DFT results

[DFT (r2SCAN)] C2N2TaW3 [No. 8], under uniaxial strain of +1.6% in the [001] direction: a-axis length = 7.565 Å, unit-cell edge length b = 2.910 Å, c-axis length = 7.738 Å, D_calc = 15.40 g cm⁻³, mean NN distance = 2.189 Å, distance from carbon to the closest atom in its first coordination shell = 2.189 Å
[DFT (r2SCAN)] N5Nb2Ta2V [No. 187]: a-axis length = 2.915 Å, c-axis length = 14.17 Å, D_calc = 10.65 g cm⁻³, mean NN distance = 2.191 Å
[DFT (r2SCAN)] Al2O7W2 [No. 12], under an applied pressure of 5 GPa: a-axis length = 6.878 Å, unit-cell edge length b = 7.023 Å, c-axis length = 5.002 Å, D_calc = 7.517 g cm⁻³, mean NN distance = 1.786 Å, distance from aluminum to the closest atom in its first coordination shell = 1.733 Å
[DFT (r2SCAN)] Al3As7B2In2 [No. 160]: a-axis length = 3.936 Å, c-axis length = 68.42 Å, D_calc = 4.648 g cm⁻³, mean NN distance = 2.330 Å
[DFT (r2SCAN)] Ag7Ir [No. 225], under an applied pressure of 3 GPa: a-axis length = 8.066 Å, D_calc = 11.99 g cm⁻³, mean NN distance = 2.852 Å, distance from iridium to the closest atom in its first coordination shell = 2.852 Å, d_max from Ir to its first coordination shell = 2.852 Å, volumetric strain = -2.219 %
[hybrid DFT (HSE06)] S2SeTe3Zn6 [No. 1], under an applied pressure of 4 GPa: a-axis length = 6.978 Å, unit-cell edge length b = 6.995 Å, c-axis length = 6.996 Å, D_calc = 5.465 g cm⁻³, mean NN distance = 2.395 Å, distance from sulfur to the closest atom in its first coordination shell = 2.300 Å
[DFT (r2SCAN)] PbSnO3 [P4mm]: a-axis length = 4.086 Å, c-axis length = 4.124 Å, D_calc = 9.016 g cm⁻³, mean NN distance = 2.143 Å [lab value: PbSnO3 (phase not stated): density 8.1 g/cm³]
[DFT (r2SCAN)] PdPt4 [No. 12], under an applied pressure of 4 GPa: a-axis length = 9.197 Å, unit-cell edge length b = 2.767 Å, c-axis length = 6.782 Å, D_calc = 19.62 g cm⁻³, mean NN distance = 2.749 Å, distance from palladium to the closest atom in its first coordination shell = 2.758 Å
[HSE06+D3] Bi2CdS4 [No. 166], under uniaxial strain of +1.5% in the [1-100] direction: a-axis length = 4.017 Å, c-axis length = 37.37 Å, D_calc = 6.346 g cm⁻³, mean NN distance = 2.704 Å, distance from sulfur to the closest atom in its first coordination shell = 2.692 Å, d_max from S to its first coordination shell = 2.978 Å
[DFT (r2SCAN)] Cr7Ge [No. 200], (111) in-plane biaxial strain of +1%: a-axis length = 4.549 Å, D_calc = 7.702 g cm⁻³, d_max from Cr to its first coordination shell = 2.801 Å, lattice strain Δd/d0 of the (111) planes = -1.044 %
[DFT (r2SCAN)] VTi5ZrN7 [R3m]: a-axis length = 3.020 Å, c-axis length = 51.66 Å, D_calc = 5.854 g cm⁻³, mean NN distance = 2.121 Å
[DFT (r2SCAN)] Co2NZr8 [No. 12], under uniaxial strain of -1.2% in the [010] direction: a-axis length = 16.05 Å, unit-cell edge length b = 3.254 Å, c-axis length = 7.961 Å, D_calc = 6.919 g cm⁻³, mean NN distance = 2.446 Å, distance from zirconium to the closest atom in its first coordination shell = 2.230 Å